Computed values

Task: estimate the DFT (r2SCAN) result for RbZnInO3 (P2_1/m, #11).
Answer: m_e* 0.37 m_e

Q: What does DFT (r2SCAN) give for Na2Pu2O7 (C2/m)?
A: The m_e* is 3.20 m_e.

Task: estimate the DFT (r2SCAN) result for Cs2CO3 (P2_1/c, #14).
Answer: m_e* 0.58 m_e

Task: estimate the r2SCAN+rVV10 result for C6H9KO8 (P2_1, #4).
Answer: m_e* 1.90 m_e

Q: What does r2SCAN+rVV10 give for Al2Se2S (C2/m, #12)?
A: The m_e* is 0.57 m_e.

Task: estimate the DFT (r2SCAN) result for (H3O)LiSO4 (Pna2_1, #33).
Answer: m_e* 0.59 m_e

Q: What does DFT (r2SCAN) give for Cs2Ni2PaS4 (C2/m)?
A: The m_e* is 2.60 m_e.

Task: estimate the r2SCAN+rVV10 result for Cs3ScS3 (C2/m, #12).
Answer: m_e* 1.60 m_e

Task: estimate the DFT (r2SCAN) result for Ag2CuF4 (Cmmm).
Answer: m_e* 5.60 m_e

Q: What does DFT (r2SCAN) give for Ca8PtN4 (F-43m, #216)?
A: The m_e* is 1.80 m_e.

Task: estimate the r2SCAN+rVV10 result for CsAg2Br2Cl (Cmcm, #63).
Answer: m_e* 0.39 m_e

Q: What does r2SCAN+rVV10 give for C9H11N3O2 (P-1, #2)?
A: The m_e* is 15.00 m_e.

Task: estimate the DFT (r2SCAN) result for K2Pd(OH)6 (R-3, #148).
Answer: m_e* 1.20 m_e

Task: estimate the r2SCAN+rVV10 result for Tl4La3PuS8 (R-3m).
Answer: m_e* 13.00 m_e

Task: estimate the DFT (r2SCAN) result for Zr3SnO8 (P-43m, #215).
Answer: m_e* 2.00 m_e

Task: estimate the r2SCAN+U result for Li4FeO4 (P-1, #2).
Answer: m_e* 3.40 m_e

Q: What does r2SCAN+rVV10 give for Pa2SnS6 (C2/c, #15)?
A: The m_e* is 9.40 m_e.

Task: estimate the DFT (r2SCAN) result for Na2ThGeS4 (P2/m, #10).
Answer: m_e* 1.10 m_e

Task: estimate the DFT (r2SCAN) result for Li4Dy3TmS8 (R-3m, #166).
Answer: m_e* 0.53 m_e

Task: estimate the r2SCAN+U result for RaSrMnAmO6 (F-43m, #216).
Answer: m_e* 2.50 m_e

Task: estimate the HSE06+SOC result for stannite Cu2ZnGeTe4.
Answer: m_e* 0.24 m_e

Task: estimate the r2SCAN+rVV10 result for Fr4ZnAs2 (R-3m, #166).
Answer: m_e* 0.23 m_e

Task: estimate the r2SCAN+rVV10 result for C12H10N2O4SZn (C2/c).
Answer: m_e* 8.40 m_e

Q: What does DFT (r2SCAN) give for Lu6Ge4O17 (P2/c)?
A: The m_e* is 0.43 m_e.

Q: What does r2SCAN+U give for TlIn2WF8 (C2/m, #12)?
A: The m_e* is 0.68 m_e.

Task: estimate the DFT (r2SCAN) result for K3InO3 (P-1, #2).
Answer: m_e* 0.48 m_e

Q: What does r2SCAN+rVV10 give for C2H3BF4LiN (P2_1/c, #14)?
A: The m_e* is 8.10 m_e.

Q: What does r2SCAN+U give for pauflerite (VO(SO4))?
A: The m_e* is 1.70 m_e.

Task: estimate the DFT (r2SCAN) result for Cd2Ti3O8 (C2/m, #12).
Answer: m_e* 1.80 m_e

Q: What does DFT (r2SCAN) give for NiSi64 (R-3m, #166)?
A: The m_e* is 0.39 m_e.

Task: estimate the r2SCAN+rVV10 result for C9H10ClN3O (P-1, #2).
Answer: m_e* 5.10 m_e

Task: estimate the DFT (r2SCAN) result for Sr3BCNCl2 (Pnma, #62).
Answer: m_e* 0.63 m_e